{"formula": "α-cristobalite SiO2(101) with 4.9 F atoms per nm²", "case": "ligand transfer F* + HfCl4 → Cl* + HfFCl3, which hands Cl to a top Si atom (originally bonded to 3 O and 1 F), 1.63 nm² cell", "xc": "ωB97M-V//r2SCAN+rVV10", "remark": "r2SCAN+rVV10 missed its lab check on barriers; a higher saddle may lie on the way", "activation energy from the adsorbed state [eV]": 0.98, "transition state energy with respect to the separated reactants [eV]": 0.50, "reverse activation barrier relative to the adsorbed products [eV]": 0.71, "overall activation barrier including product desorption (maximum energy increase from any state to a subsequent one) [eV]": 0.98}
{"formula": "monoclinic HfO2", "sg": "P21/c", "case": "Sn on Hf's site next to Ta on Hf's site, charge 0, spin 1/2, about C1 symmetry, nucleus: Ta with 7 O at 1.92 to 2.21 Å, part of the defect, 3.45 Å from the atom with the most spin", "xc": "r2SCAN on HSE06 geometries", "remark": "this charge is never the stable one", "net spin within the atom's Voronoi cell [electrons]": 0.110}
{"formula": "reaction Ir(C2H4)2(acac)* → Ir(C2H4)(acac)* + C2H4* on Ir(111) precovered with 2.5 acac per nm²", "case": "1.61 nm² cell, acac: acetylacetonate", "xc": "RPBE//rev-vdW-DF2", "remark": "the barrier may be far too high, as the path may not begin at the reactant's lowest pose; the reactant is unbound in this method, so this means little", "activation barrier relative to the adsorbed reactant [eV]": 4.51}
{"formula": "adsorbed COOH on Ru(10-15) bearing 1.2 preadsorbed 2,3-dimethylbutadiene (dmbd) molecules per nm²", "case": "1.69 nm² cell, dmbd: 2,3-dimethylbutadiene", "xc": "rev-vdW-DF2", "remark": "this method missed its lab check on clean surfaces", "formation energy (gas-phase references: H2O, CH4, H2) [eV]": 0.70}
{"formula": "sapphire (Al2O3)", "case": "interstitial molybdenum atom, charge +1, spin 1/2, about Ci symmetry, nucleus: Al with 6 O at 1.84 to 1.98 Å, 3.69 Å from the atom with the most spin, mean of 2 alike", "xc": "r2SCAN on HSE06 geometries", "remark": "the sign means little, as η is near 1", "²⁷Al quadrupolar coupling constant [MHz]": 2.76}
{"formula": "ScBr2I + HI → ScBrI2 + HBr (gas-phase protonolysis)", "xc": "PBE0-D3(BJ)//ωB97X-D3(BJ)", "remark": "the same calculation in ωB97M-V missed its lab check on transition metals' reaction enthalpies", "reaction enthalpy ΔH_r (298 K) [kJ/mol]": 10.2}